DFT results

Pd₃Sb₂ (Ibam), (010) face, film thickness 21.7 Å by DFT-r2SCAN -> mean NN distance 2.643 Å, z_max − z_min of the slab's atomic positions 19.63 Å, minimum interatomic distance 2.617 Å
Hf₂Zr₂NbN₅ (I4mm), (110) face, film thickness 6.7 Å by DFT-r2SCAN -> mean NN distance 2.181 Å, z_max − z_min of the slab's atomic positions 4.782 Å, minimum interatomic distance 2.016 Å